| crystal | space group | theory | remark | result |
|---|---|---|---|---|
| Ca3SnTi2O9 | Cmmm | PBEsol | - | average electron effective mass 1.20 m0 |
| RuCo | R-3m | WC | not the ground state; doubtful | electron spin polarization in an energy window around E_F 5.01 %; highest spin moment of any atom 0.517 Bohr magnetons |